Simulation summary

TiO2(101) (anatase, clean surface), O atom (bonded to H and O; donating an H bond to O) of intact adsorbed H2O2, adsorbed at a surface density of 0.86 × 10¹⁴ per cm² by r²SCAN ΔSCF on r²SCAN+rVV10 geometries => initial-state part of BE(O 1s) − BE(substrate O 1s) 1.42 eV
SiO2/strained-Si0.5Ge0.5(001) (in-plane lattice constant of Si), O atom (bonded to 2 Si at 1.62 to 1.65 Å with an angle of 150°; 3.2 Å from the defect's centre; 0.7 Å into the amorphous SiO2 from the interface) at a Si dangling bond (backed by three O) (charge 0; spin moment 1 μB; 3.2 Å into the amorphous SiO2 from the interface) in a stack by PBEsol ΔSCF on HSE06 geometries (remark: atoms' shifts narrowly missed their lab check; one small model of the interface; the alloy is an ordered stand-in) => initial-state contribution to the O 1s core-level shift relative to the mean line position inside defect-free amorphous SiO2 0.36 eV, O 1s CLS, screening part (ref. mean line inside defect-free a-SiO2) -1.01 eV
bare α-Al2O3 (0001) substrate, O atom (bonded to C, and to Al of the surface; O-C 1.17 Å, O-surface Al 2.05 Å; one of 2 alike) of intact adsorbed dicobalt hexacarbonyl tert-butylacetylene, adsorbed at a surface density of 0.73 × 10¹⁴ per cm² by r²SCAN ΔSCF on r²SCAN+rVV10 geometries (remark: its lab check passed, but had no case like this; a bond of the surface opens) => initial-state part of BE(O 1s) − BE(substrate O 1s) 4.69 eV
hydroxylated hexagonal La2O3(0001), with 10.0 OH per nm², O atom (bonded to H and C; donating an H bond to O) of intact adsorbed acetic acid, coverage 0.83 per nm² by r²SCAN ΔSCF on r²SCAN+rVV10 geometries (remark: not checked against measurements; one of several forms of this termination; the surface is metastable, as it has a lower form; at best metastable, as a reacted form is lower; a bond of the surface opens) => ΔEIS(O 1s) relative to O bonded to H and C in gaseous AcOH -2.81 eV
α-cristobalite SiO2(101) with 4.9 Q³ silanols/nm², O atom (in C2H5OSb; bonded to C and Sb) of the adsorbed product of the step O-Sb(OEt)2* + H → O-Sb(OEt)* + EtOH (earlier: Sb(OEt)3 binds at O-H and loses OEt as EtOH), adsorbed at a surface density of 0.61 × 10¹⁴ per cm² by r²SCAN ΔSCF on r²SCAN+rVV10 geometries (remark: not checked against measurements; the product may have lower forms) => initial-state part of the O 1s shift (relative to O bonded to C and Sb in gaseous Sb(OEt)3) 0.41 eV
bare TiN(100) surface, O atom (in C3H7O; bonded to C, and to Ti of the surface) of the adsorbed product of the step Ti(OiPr)4 → Ti(OiPr)3* + OiPr*, adsorbed at a surface density of 0.86 × 10¹⁴ per cm² by r²SCAN ΔSCF on r²SCAN+rVV10 geometries (remark: not checked against measurements; not fully relaxed in its magnetic state; the product may have lower forms) => initial-state part of the O 1s shift (relative to O bonded to C and Ti in gaseous Ti(OiPr)4, after adding the adsorbate-free surface's work function) -0.51 eV
amorphous Al2O3 on amorphous InGa3Zn2O8, O atom (bonded to 1 Al at 1.76 Å, 1 Zn at 2.00 Å and 1 In at 2.11 Å; 2.4 Å from the defect's centre; 1.8 Å into the amorphous InGa3Zn2O8 from the interface) at N on O's site with added H (charge +4; spin moment 2 μB; 0.4 Å into the amorphous InGa3Zn2O8 from the interface) in a stack by PBEsol ΔSCF on HSE06 geometries (remark: atoms' shifts narrowly missed their lab check; one small model of the interface; includes a wider rearrangement of the stack; an unsure alignment) => initial-state O 1s binding energy shift relative to the same atom in the defect-free structure 0.81 eV, contribution of final-state screening to the oxygen 1s XPS shift compared with the same atom without the defect -0.15 eV